Calculated properties

ordered W<sub>0.5</sub>Mo<sub>0.5</sub>O<sub>2</sub> [Imm2] by PBEsol+DMFT -> largest screened d-shell local moment in the paramagnetic phase 0.360 μ_B, max. instantaneous d moment 1.677 μ_B, quasiparticle mass renormalisation 1.247
C1 In2 O1 V4 [P-3m1] by PBEsol+DMFT -> largest screened d-shell local moment in the paramagnetic phase 0.277 μ_B, max. instantaneous d moment 1.846 μ_B, quasiparticle mass renormalisation 1.353